Calculated properties

[rev-vdW-DF2//r2SCAN+rVV10] α-cristobalite SiO2(101) with 4.9 single Si-OH groups per nm², reaction O-W(NtBu)2(NMe2)* + OH → O-W(NtBu)2(OH)* + NMe2 (ligand's substitution by a radical; following O-H* + W(NtBu)2(NMe2)2 → O-W(NtBu)2(NMe2)* + HNMe2; the grafted W is bonded to one O of the surface), 1.63 nm² cell (remark: not checked against measurements; depends on whether the radical takes a hydrogen bond; the surface has already gained unpaired spins): energy barrier measured from the adsorbed state = 0.45 eV, overall energy barrier including desorption (largest rise from any state to a later one) = 0.78 eV